Calculated properties

According to LAK on r2SCAN geometries, an O atom (neighbours Ga at 1.86 Å (which has 4 O), Zn at 2.11 Å (4 O), Zn at 2.30 Å (5 O), In at 2.39 Å (6 O); 2.46 Å from the defect) at interstitial H (charge 0; as H on metal; nearest metals Zn at 1.7 Å, Ga at 2.0 Å, In at 2.9 Å, In at 3.0 Å and Ga at 3.2 Å) in amorphous 2:1:2 indium-gallium-zinc oxide (remark: a learned potential made the glass; the structure isn't a minimum in HSE06; this form is never the stable one in HSE06) has a ¹⁷O isotropic hyperfine coupling constant of -43.8 MHz, an oxygen-17 principal hyperfine parameter A of smallest magnitude of -17.8 MHz, an intermediate-magnitude principal value of the ¹⁷O hyperfine tensor of -18.4 MHz and a principal ¹⁷O hyperfine coupling constant of largest magnitude of -95.1 MHz. At the transition-state theory on HSE06-D3(BJ)//r2SCAN+rVV10 level, bis(ethylbenzene)molybdenum adsorbed on a full inhibitor layer of acetic acid (bound by AcOH + OH* → C2H3O2* + H2O; 5.4 per nm²) on amorphous Al2O3 surface with an OH density of 7.2 nm⁻² (1.11 nm² periodic slab, gas held at 10 Pa) (remark: not checked against measurements; one patch of a glass that a learned potential made; the reference layer relaxed to a lower form; the slab has a lower form; with estimated vibrations) shows a log10 of the equilibrium site occupancy (fraction of sites) by the intact molecule at 250 °C, neglecting reactions of -7.8. At the harmonic transition-state theory on optB88-vdW//rev-vdW-DF2 level, breakdown of CH2C(C)CC(CH)CH already adsorbed on ruthenium (10-15) into CH2C(C)CCCH* and CH* (remark: the same calculation in rev-vdW-DF2 missed its lab check on barriers) shows a 200 °C forward rate constant, log10(k/s⁻¹) of 6.7, a 300 °C forward rate constant, log10(k/s⁻¹) of 7.9, a 400 °C forward rate constant, log10(k/s⁻¹) of 8.7 and a log10 of the reverse rate constant in s⁻¹ at 300 °C, per site at unit coverages of -0.2. At the rev-vdW-DF2 level, 3-layer WSe2 with AbA CaC AbA stacking (site order bottom to top, uppercase = anion, symmetric double-gate doping, Tel = 300 K, fixed ions, ΔV = V_vac(top) − V_vac(bottom), each extrapolated to the midplane of the outermost atoms) (remark: the same calculation in r2SCAN+rVV10 missed its lab check) shows an electrostatic potential jump at a sheet hole density of 3×10¹³ cm⁻² of 0.0 mV, an electrostatic potential jump at a sheet hole density of 1×10¹³ cm⁻² of 0.0 mV, an electrostatic potential jump at a sheet hole density of 0.3×10¹³ cm⁻² of 0.0 mV, a Δφ at zero carrier concentration of 0.0 mV, a Δφ (0.3×10¹³ electrons/cm²) of 0.0 mV and a Δφ (1×10¹³ electrons/cm²) of 0.0 mV. At the ωB97M-V//ωB97X-D3(BJ) level, the gas-phase dissociative ionization e⁻ + CoCl2(SMe2) → CoCl2⁺ + Me2S + 2 e⁻ (remark: not checked against measurements) shows a thermochemical threshold at 0 K of 11.79 eV. At the harmonic transition-state theory on optB88-vdW//rev-vdW-DF2 level, BCl3* → BCl2* + Cl* on Mo(321) precovered with 23.4 B/nm² (lateral cell area: 1.11 nm²) (remark: the same calculation in rev-vdW-DF2 missed its lab check on clean surfaces' barriers; the layer has a lower arrangement that the search missed; the saddle has no imaginary mode on a rigid slab; the surface itself rearranges; counts from the reactant's rearranged layer) shows a log10 γ at 300 °C, γ = reaction probability per gas-surface collision of 0.0. At the PBE0-D3(BJ)//ωB97X-D3(BJ) level, the gas-phase dissociative electron attachment e⁻ + SiPh(OMe)3 → SiPh(OMe)2⁻ + OCH3 (remark: not checked against measurements) shows a thermochemical threshold at 0 K of 3.60 eV. According to optB88-vdW on rev-vdW-DF2 geometries, an ordered monolayer of the thiol C8H18S (R-SH → RS* + ½ H2, R = octyl) on clean copper (100) surface (5.26 molecules/nm², 2 per cell) (remark: this kind of calculation missed its lab check; without the metal adatoms that real thiolates bind; such changes were mostly too negative; noisy by about 0.05 eV) has a WF shift vs. uncoated substrate of -1.69 eV. According to r2SCAN+rVV10, monoclinic ZrO2, space group P21/c, doped with calcium (3.12% of cation sites) and containing 1.56% compensating oxygen vacancies (Zr31CaO63 SQS supercell, one configuration, matched to the polar phase's (001) plane at +1% biaxial strain, own lowest-energy orientation) (remark: not checked against measurements) has a total energy difference with respect to the Pca2_1 ferroelectric film of -28.8 meV per formula unit. At the scalar-relativistic r2SCAN level, the Co–Cu pair (neutral atoms, isolated) (energetically lowest electronic state obtained) shows a ΔE from the lowest to the next-lowest electronic configuration found at R = 0.7 Å of 0.49 eV, a ΔE from the lowest to the next-lowest electronic configuration found at R = 0.8 Å of 0.23 eV, a ΔE from the lowest to the next-lowest electronic configuration found at R = 0.9 Å of 0.04 eV, a ΔE from the lowest to the next-lowest electronic configuration found at R = 1 Å of 0.13 eV, a ΔE from the lowest to the next-lowest electronic configuration found at R = 1.1 Å of 0.17 eV and a ΔE from the lowest to the next-lowest electronic configuration found at R = 1.2 Å of 0.21 eV. At the LC-ωPBE-D3(BJ)/SMD//B3LYP-D4 level, the transformation of NH2OH plus SiH(SiH3)3 into Si(ONH2)(SiH3)3 plus H2 under aqueous conditions (undissociated solutes at 1 mol L⁻¹ in pure water, no explicit solvent molecules) (remark: checked against only a few measurements) shows a ΔG of reaction (25 °C) of -25.0 kJ mol⁻¹. According to r2SCAN+rVV10, one Cr adatom on free-standing monolayer 1H-MoS2 with one Mo replaced by Nb (activated state for permeation through the membrane) has an absolute out-of-plane displacement from the sheet mid-plane of 0.44 angstrom, a QB(Cr) of 0.88 e, a Hirshfeld-partitioned spin magnetization on Cr of 1.15 μ_B, a total magnetization of 1 μ_B, a shortest Cr–S interatomic distance of 2.23 angstrom and a shortest Cr–Mo interatomic distance of 2.24 angstrom. At the optB88-vdW//rev-vdW-DF2 level, the reaction Rh(hfac)(CO)2(g) → RhF3(s) + 4 C(s) + CHF3(g) + 2 CO2(g) (hfac: hexafluoroacetylacetonate) (remark: this method missed its lab check, putting depositions too far uphill) shows a ΔE_rxn (electronic) of -2.77 eV, a ΔG at 200 °C with each gas at 1 bar of -3.82 eV, a ΔG at 300 °C with each gas at 1 bar of -4.02 eV and a ΔG at 400 °C with each gas at 1 bar of -4.22 eV. At the PBEsol on r2SCAN geometries level, Cu_i in a-SiOCN:H (11% H) (+1 charge state, average over supercells) (remark: not checked against measurements; the glass is a bond-switching model) shows an effective migration barrier over 10 Å, measured from the lowest site of 1.38 eV. According to LAK + Landauer transport, the (431) twin boundary of C11b-structured MoSi2 (remark: the same calculation in r2SCAN missed its lab check on pure metals' clean boundaries; sensitive to the cell, as the crystal has few channels) has an AR of 16.4 fΩ m², a 1 − T̄ (T̄ = mean electron transmission probability) of 63.3 % and a Landauer conductance per unit area of 0.03852 ×10¹⁵ S/m². At the r2SCAN-D4//ωB97X-D3(BJ) level, the gas-phase ligand exchange Ir(acac)(CO)2 + Al(C2H5)3 → Ir(C2H5)(CO)2 + Al(C2H5)2(acac) (acac: acetylacetonate) (remark: not checked against measurements) shows an enthalpy change of the reaction at 298 K of -99.2 kJ mol⁻¹.